Crystal; Symmetry; System; Functional; Remark; Result
GaAlAs2; P3m1; -; GW (G0W0@PBE); -; calculated band-gap energy 1.3 eV
Mo₂NbTi; No. 12; applied [001]–[010] shear of +3%; PET-OMat-S (machine-learned potential); -; "energy relative to the unstrained structure 2.499 meV per atom; tangential stress 1.637 GPa"
Ti₂ZrBa₃O₉; No. 99; +2% biaxial strain parallel to (001); rigid-ion Morse (force field); -; cell volume per atom 14 A^3/atom
In₂Tl; No. 191; -; PBE; -; cell volume per atom 29 A^3/atom
Al₂Cr₃TiC₂; No. 156; +2.4% axial strain along [112̄0] at fixed cross-section; LDA; -; near-Fermi-level density of states (DOS, window half-width ≈ 0.2 eV) 0.620 states/eV per atom
CdPbTe₂; No. 123; external pressure of 1.5 GPa; MACE-MPA-0 (machine-learned potential); -; cell volume per atom 31 A^3/atom
Ag2CuIn; P-6m2; at 4 GPa; PET-OMAD-S (machine-learned potential); -; cell volume per atom 16 A^3/atom
Ga₃InTeSe₃; No. 156; -; MACE-MPA-0+D3(BJ) (machine-learned potential); -; bulk elastic modulus 29 GPa
Ta6Co16Si7; Fm-3m; -; PBE; -; cell volume per atom 12 A^3/atom
ZrGe₂N₄; No. 160; +1.5% strain applied along the [0001] axis; PBEsol; -; mean transverse strain ε_trans -0.370 %
CrNiBa₂O₆; No. 123; -; PBEsol; doubtful; "length of lattice vector c 8.657 Å; average Ni-site bond length (6 nearest neighbors) 2.113 Å"
AgAuPt₂; No. 12; applied [100]–[010] shear of +1.12%; PET-OMat-S (machine-learned potential); -; "energy relative to the unstrained structure 0.137 meV per atom; tangential stress 0.246 GPa"